An O atom (neighbours Ga at 1.82 Å (which has 4 O), In at 2.11 Å (6 O), In at 2.14 Å (6 O); 3.88 Å from the defect) at an O vacancy (charge 0; the missing O was bonded to 1 In and 2 Ga; nearest metals Ga at 1.6 Å, Ga at 1.8 Å, In at 2.2 Å, Ga at 3.2 Å and Ga at 3.5 Å) in amorphous In-Ga oxide (In:Ga = 1:2) was studied in LAK on r2SCAN geometries (remark: such values missed their lab check; a learned potential made the glass), where its quadrupole coupling C_Q of ¹⁷O equals 4.78 MHz and its field-gradient asymmetry η equals 0.79.
Within HSE06 on r2SCAN geometries, an O atom (bonded to 2 Ga and 2 Zn; to 2 Ga and 1 Zn without the defect; 2.20 Å from the defect) at an O vacancy (charge 0; the missing O was bonded to 2 Ga and 1 Zn; nearest metals Zn at 1.4 Å, Ga at 1.6 Å, Ga at 2.6 Å, Ga at 3.2 Å and Zn at 3.5 Å) in amorphous InGaZnO4 (cooled at 3 K/ps) (remark: such values missed their lab check; a learned potential made the glass; the sign means little, as η is near 1) is found to have a quadrupole coupling C_Q of ¹⁷O of 2.13 MHz.
Within LAK on r2SCAN geometries, an O atom (bonded to 1 In, 1 Ga and 1 Zn; 3.06 Å from the defect) at an O vacancy (charge +2; the missing O was bonded to 2 Ga and 1 Zn; nearest metals Ga at 2.1 Å, Zn at 2.4 Å, Zn at 3.1 Å, Ga at 3.2 Å and Zn at 3.5 Å) in amorphous In-Ga-Zn-O (In:Ga:Zn = 1:1:2) (remark: such values missed their lab check; a learned potential made the glass) is found to have a quadrupole coupling C_Q of ¹⁷O of 4.53 MHz.
An O atom (bonded to 3 In and 1 Ga; 2.54 Å from the defect) at interstitial H (charge -1; as H on metal; nearest metals Ga at 1.6 Å, In at 2.1 Å, Ga at 2.9 Å, Ga at 3.3 Å and Ga at 3.7 Å) in amorphous In-Ga-Zn-O (In:Ga:Zn = 2:1:1) was studied in LAK on r2SCAN geometries (remark: such values missed their lab check; a learned potential made the glass; usually not the lowest form at this charge; includes a lasting rearrangement of the glass), where its quadrupole coupling C_Q of ¹⁷O equals 3.86 MHz.
An O atom (bonded to 2 In, 1 Ga and 1 Zn; 3.50 Å from the defect) at interstitial H (charge -1; as a hydroxyl; nearest metals In at 2.3 Å, Zn at 2.4 Å, In at 2.6 Å, In at 2.7 Å and In at 3.4 Å) in amorphous In-Ga-Zn-O (In:Ga:Zn = 4:1:1) was studied in HSE06 on r2SCAN geometries (remark: such values missed their lab check; a learned potential made the glass; it may ionize in a larger cell; metals trap two of the electrons, and in HSE06 such forms are almost never as stable as charge +1; includes a lasting rearrangement of the glass), where its quadrupole coupling C_Q of ¹⁷O equals -2.88 MHz.
Within LAK on r2SCAN geometries, an O atom (bonded to 1 In and 2 Ga; 2.80 Å from the defect) at an O vacancy holding one H (charge -1; as H on metal; the missing O was bonded to 1 In, 1 Ga and 1 Zn; nearest metals Ga at 2.0 Å, In at 2.1 Å, Zn at 2.4 Å, In at 3.2 Å and Zn at 3.5 Å) in amorphous In-Ga-Zn-O (In:Ga:Zn = 1:1:4) (remark: such values missed their lab check; a learned potential made the glass; it may ionize in a larger cell; metals trap two of the electrons, and in HSE06 such forms are almost never as stable as charge +1) is found to have a quadrupole coupling C_Q of ¹⁷O of 5.19 MHz.
Within r2SCAN meta-GGA, an O atom (bonded to 1 In, 1 Ga and 1 Zn; 3.01 Å from the defect) at an O vacancy holding two H (charge 0; as two H on metals; the missing O was bonded to 1 In and 2 Zn; nearest metals Zn at 2.2 Å, In at 2.2 Å, Zn at 2.4 Å, In at 2.9 Å and Zn at 3.2 Å) in amorphous In-Ga-Zn-O (In:Ga:Zn = 2:1:3) (remark: such values missed their lab check; a learned potential made the glass) is found to have a quadrupole coupling C_Q of ¹⁷O of 4.98 MHz and a field-gradient asymmetry η of 0.62.
An O atom (bonded to 2 Ga and 2 Zn; to 2 Ga and 1 Zn without the defect; 2.49 Å from the defect) at an O vacancy (charge 0; the missing O was bonded to 2 Ga and 2 Zn; nearest metals Ga at 1.4 Å, Ga at 1.6 Å, Zn at 2.1 Å, Zn at 2.6 Å and Ga at 3.4 Å) in a-Ga-Zn-O (cation ratio Ga:Zn = 2:1) was studied in LAK on r2SCAN geometries (remark: such values missed their lab check; a learned potential made the glass; the sign means little, as η is near 1), where its quadrupole coupling C_Q of ¹⁷O equals 3.89 MHz.
An O atom (bonded to 2 Ga and 1 Zn; 3.83 Å from the defect) at interstitial H (charge +1; as a hydroxyl; nearest metals Ga at 2.5 Å, Zn at 2.6 Å, In at 2.8 Å, In at 2.8 Å and In at 3.0 Å) in amorphous In-Ga-Zn-O (In:Ga:Zn = 2:2:1) was studied in LAK on r2SCAN geometries (remark: such values missed their lab check; a learned potential made the glass), where its quadrupole coupling C_Q of ¹⁷O equals 3.84 MHz.
Within HSE06 on r2SCAN geometries, an O atom (bonded to 1 In and 2 Ga; 3.36 Å from the defect) at interstitial H (charge -1; as a hydroxyl; nearest metals Ga at 2.5 Å, In at 2.5 Å, Ga at 2.6 Å, Ga at 3.0 Å and Ga at 3.0 Å) in amorphous In-Ga-Zn oxide (In:Ga:Zn = 2:3:1) (remark: such values missed their lab check; a learned potential made the glass; it may ionize in a larger cell; metals trap two of the electrons, and in HSE06 such forms are almost never as stable as charge +1) is found to have a quadrupole coupling C_Q of ¹⁷O of 5.95 MHz.
Within LAK on r2SCAN geometries, an O atom (bonded to 3 In and 1 Zn at 1.98 to 2.22 Å) in amorphous In-Ga-Zn-O (In:Ga:Zn = 10:1:1) (melt-quench model no. 3, without defects) (remark: such values missed their lab check; a learned potential made the glass; the sign means little, as η is near 1) is found to have a quadrupole coupling C_Q of ¹⁷O of 1.09 MHz.
An O atom (bonded to 1 In and 2 Ga; 3.77 Å from the defect) at interstitial H (charge +1; as a hydroxyl; nearest metals Ga at 2.4 Å, In at 2.6 Å, In at 2.6 Å, In at 2.9 Å and In at 3.2 Å) in a-In-Ga-O (cation ratio In:Ga = 1:1) was studied in LAK on r2SCAN geometries (remark: such values missed their lab check; a learned potential made the glass; the sign means little, as η is near 1), where its quadrupole coupling C_Q of ¹⁷O equals 3.31 MHz.
Within LAK on r2SCAN geometries, an O atom (bonded to 4 In and 1 Zn; to 3 In and 1 Zn without the defect; 2.90 Å from the defect) at an O vacancy holding one H (charge -1; as H on metal; the missing O was bonded to 3 In and 1 Zn; nearest metals Zn at 1.8 Å, In at 1.8 Å, In at 2.2 Å, Zn at 2.9 Å and In at 3.2 Å) in a-In-Zn-O (cation ratio In:Zn = 2:1) (remark: such values missed their lab check; a learned potential made the glass; it may ionize in a larger cell; metals trap two of the electrons, and in HSE06 such forms are almost never as stable as charge +1) is found to have a quadrupole coupling C_Q of ¹⁷O of -1.85 MHz.
Within HSE06 on r2SCAN geometries, an O atom (bonded to 4 In; 3.50 Å from the defect) at an O vacancy (charge +2; the missing O was bonded to 4 In; nearest metals In at 1.8 Å, In at 2.3 Å, In at 2.7 Å, In at 2.7 Å and In at 3.4 Å) in amorphous In-Zn oxide (In:Zn = 1:1) (remark: such values missed their lab check; a learned potential made the glass; the structure isn't a minimum in HSE06; includes a lasting rearrangement of the glass) is found to have a quadrupole coupling C_Q of ¹⁷O of -2.54 MHz.
An O atom (bonded to 2 Ga and 1 Zn; 3.14 Å from the defect) at an O vacancy (charge +2; the missing O was bonded to 2 Ga and 2 Zn; nearest metals Ga at 2.5 Å, Zn at 2.6 Å, Zn at 3.0 Å, Ga at 3.1 Å and Zn at 3.1 Å) in a-Ga-Zn-O (cation ratio Ga:Zn = 1:1) was studied in HSE06 on r2SCAN geometries (remark: such values missed their lab check; a learned potential made the glass), where its quadrupole coupling C_Q of ¹⁷O equals 5.01 MHz.
An O atom (bonded to 1 In and 2 Ga at 1.88 to 2.31 Å) in amorphous In-Ga-Zn-O (In:Ga:Zn = 2:1:2) (melt-quench model no. 1, without defects) was studied in LAK on r2SCAN geometries (remark: such values missed their lab check; a learned potential made the glass), where its quadrupole coupling C_Q of ¹⁷O equals 4.94 MHz.
An O atom (bonded to 3 In at 2.08 to 2.13 Å) in a-In-Ga-O (cation ratio In:Ga = 3:1) (melt-quench model no. 2, without defects) was studied in r2SCAN meta-GGA (remark: such values missed their lab check; a learned potential made the glass), where its quadrupole coupling C_Q of ¹⁷O equals 4.93 MHz and its field-gradient asymmetry η equals 0.54.
An O atom (bonded to 3 In at 2.10 to 2.14 Å) (the lower in coupling of 2 such) in amorphous In-Ga-Zn oxide (In:Ga:Zn = 3:1:1) (defect-free, quenched sample 3) was studied in r2SCAN with semicore states (remark: such values missed their lab check; a learned potential made the glass), where its quadrupole coupling C_Q of ¹⁷O equals 4.16 MHz.
Within HSE06 on r2SCAN geometries, an O atom (bonded to 1 In and 3 Zn; 3.01 Å from the defect) at interstitial H (charge -1; as H on metal; nearest metals Zn at 1.5 Å, In at 2.2 Å, Zn at 2.5 Å, In at 2.6 Å and Zn at 2.8 Å) in a-In-Zn-O (cation ratio In:Zn = 1:2) (remark: such values missed their lab check; a learned potential made the glass; usually not the lowest form at this charge; includes a lasting rearrangement of the glass) is found to have a quadrupole coupling C_Q of ¹⁷O of 4.49 MHz.
Within LAK on r2SCAN geometries, an O atom (bonded to 3 Ga at 1.85 to 1.96 Å) in amorphous form of Ga<sub>2</sub>O<sub>3</sub> (melt-quench model no. 1, without defects) (remark: such values missed their lab check; a learned potential made the glass) is found to have a quadrupole coupling C_Q of ¹⁷O of 5.54 MHz.
An O atom (bonded to 3 In at 2.10 to 2.17 Å) in amorphous In-Ga-Zn-O (In:Ga:Zn = 5:1:6) (melt-quench model no. 4, without defects) was studied in r2SCAN meta-GGA (remark: such values missed their lab check; a learned potential made the glass), where its quadrupole coupling C_Q of ¹⁷O equals 3.46 MHz and its field-gradient asymmetry η equals 0.56.
An O atom (bonded to 1 In and 2 Ga; 2.03 Å from the defect) at an O vacancy (charge +2; the missing O was bonded to 1 In and 2 Ga; nearest metals Ga at 1.7 Å, Ga at 2.1 Å, In at 2.8 Å, Zn at 3.0 Å and Ga at 3.4 Å) in amorphous In-Ga-Zn-O (In:Ga:Zn = 1:4:1) was studied in r2SCAN meta-GGA (remark: such values missed their lab check; a learned potential made the glass), where its quadrupole coupling C_Q of ¹⁷O equals 4.76 MHz and its field-gradient asymmetry η equals 0.59.
Within HSE06 on r2SCAN geometries, an O atom (bonded to 2 In and 2 Zn; 3.89 Å from the defect) at interstitial H (charge +1; as a hydroxyl; nearest metals Zn at 2.6 Å, In at 2.8 Å, Zn at 2.8 Å, In at 2.9 Å and Ga at 3.0 Å) in amorphous In-Ga-Zn-O (In:Ga:Zn = 5:1:3) (remark: such values missed their lab check; a learned potential made the glass; includes a lasting rearrangement of the glass) is found to have a quadrupole coupling C_Q of ¹⁷O of -2.90 MHz.
An O atom (bonded to 3 In and 1 Zn; 3.37 Å from the defect) at an O vacancy (charge 0; the missing O was bonded to 3 In and 1 Zn; nearest metals In at 1.7 Å, In at 2.1 Å, Zn at 2.4 Å, In at 2.7 Å and Zn at 3.1 Å) in amorphous In-Ga-Zn-O (In:Ga:Zn = 4:2:3) was studied in LAK on r2SCAN geometries (remark: such values missed their lab check; a learned potential made the glass; it may ionize in a larger cell), where its quadrupole coupling C_Q of ¹⁷O equals 2.49 MHz.
Within HSE06 on r2SCAN geometries, an O atom (bonded to 1 In, 1 Ga and 2 Zn; 2.95 Å from the defect) at an O vacancy holding one H (charge +1; as H on metal; the missing O was bonded to 1 In, 1 Ga and 1 Zn; nearest metals Ga at 2.0 Å, Zn at 2.3 Å, In at 2.7 Å, Zn at 3.3 Å and Zn at 3.5 Å) in amorphous In-Ga-Zn-O (In:Ga:Zn = 1:3:6) (remark: such values missed their lab check; a learned potential made the glass; includes a lasting rearrangement of the glass; the sign means little, as η is near 1) is found to have a quadrupole coupling C_Q of ¹⁷O of -4.18 MHz.
Within LAK on r2SCAN geometries, an O atom (bonded to 1 In and 2 Ga at 1.83 to 2.24 Å) in amorphous In-Ga-Zn-O (In:Ga:Zn = 3:2:1) (melt-quench model no. 1, without defects) (remark: such values missed their lab check; a learned potential made the glass) is found to have a quadrupole coupling C_Q of ¹⁷O of 3.88 MHz.
Within r2SCAN with semicore states, an O atom (bonded to 4 In at 2.13 to 2.39 Å) in amorphous In-Ga-Zn-O (In:Ga:Zn = 3:1:2) (melt-quench model no. 1, without defects) (remark: such values missed their lab check; a learned potential made the glass) is found to have a quadrupole coupling C_Q of ¹⁷O of -2.11 MHz.